First-principles data

Within r²SCAN+rVV10, the reaction [C5H7O2]* + Zr(NMe2)4 → NMe2* + [C5H7O2]Zr(NMe2)3* (Zr(NMe2)4 = tetrakis(dimethylamido)zirconium) at a full inhibitor layer of acetylacetone (enol) (bound by Hacac → C5H7O2* + ½ H2; 3.4 per nm²), less one molecule per cell, on pristine (100) surface of TiN (1.78 nm² periodic slab model) (remark: not checked against measurements; the top may be a constrained point on the way into the layer) is found to have an apparent barrier (transition state vs. separated reactants) of 0.86 eV.
The reaction [C4H9S]* + Ru(EtCp)2 → EtCp* + [C4H9S]Ru(EtCp) (Ru(EtCp)2 = bis(ethylcyclopentadienyl)ruthenium) at a full inhibitor layer of butanethiol (bound by BuSH → C4H9S* + ½ H2; 5.7 per nm²) on Ru(0001)-(2×2)-O (0.25 ML, hcp sites) (1.76 nm² periodic slab model) was studied in r²SCAN+rVV10 (remark: not checked against measurements; a surface atom is drawn up, over an unknown barrier; from a constrained structure, not a true saddle), where its apparent barrier (transition state vs. separated reactants) equals 7.39 eV and its activation barrier relative to the adsorbed state equals 7.93 eV.
The reaction O-[C4H12NSi]* + Hf(NO3)4 → O-Hf(NO3)3* + [C4H12NSi]NO3 at a full inhibitor layer of bis(dimethylamino)dimethylsilane (bound by SiMe2(NMe2)2 + H* → SiC4H12N* + C2H7N; 1.7 per nm²) on amorphous HfO2 with 6.7 OH per nm² (1.19 nm² cell) was studied in rev-vdW-DF2//r²SCAN+rVV10 (remark: not checked against measurements; an unconfirmed saddle; one patch of a glass that a learned potential made), where its apparent barrier (transition state vs. separated reactants) equals 1.43 eV and its activation barrier relative to the adsorbed state equals 1.89 eV.
Within optB88-vdW//r²SCAN+rVV10, the reaction Mo(cht)(CO)3 → Mo(cht)(CO)2* + CO* (Mo(cht)(CO)3 = tricarbonyl(cycloheptatriene)molybdenum) at a full inhibitor layer of pyridine (bound by pyridine → C5H4N* + ½ H2; 4.7 per nm²) on bare W(110) (1.48 nm² cell) (remark: not checked against measurements; a higher saddle may lie on the way; the inhibitors move aside, over an unknown barrier) is found to have an apparent barrier (transition state vs. separated reactants) of 2.45 eV, an activation barrier relative to the adsorbed state of 3.21 eV and an E$_{TS}$(inhibited) − E$_{TS}$(uninhibited), each at its best site of 7.27 eV.